Computed values

| compound | symmetry | theory | remark | formation energy [eV/atom] |
|---|---|---|---|---|
| OsRuAs4 | P2/m | OFR2 | - | -0.36 |
| KLaPo2 | P6_3/mmc | PET-MAD-S 1.6 (machine-learned potential) | - | -1.54 |
| AgSb3 | R-3m | r²SCAN | - | 0.12 |
| Rb2Li2SeTe | P4mm | HSE06 | - | -1.23 |
| InGa4AlNP5 | Cm | PET-MAD-S 1.6 (machine-learned potential) | - | -0.47 |
| KLi2SeCl | I4mm | LDA | - | -1.55 |
| Ti2AgAl8 | P4/mmm | PBEsol | - | -0.23 |
| TaNbAsP | Pmm2 | r²SCAN | - | -0.89 |
| InGa4Sb5 | Imm2 | PET-MAD-S 1.6+D3(BJ) (machine-learned potential) | - | -0.21 |
| WHfSi2 | P2_1/m | optPBE-vdW | - | -0.29 |
| PdZn5 | P-62m | PBEsol | - | -0.25 |
| Ba2CaAl | P4/mmm | HSE06 | doubtful: it includes the strain energy of another functional's geometry | -0.06 |
| Bi2InO4F | C2/m | LDA | doubtful: it includes the strain energy of another functional's geometry | -1.84 |
| CaLaSe2 | P4/mmm | revTPSS | - | -2.07 |
| SiGeO4 | I4_1md | r²SCAN | - | -2.32 |
| Pb4SiGe5 | Cm | LDA | - | 0.19 |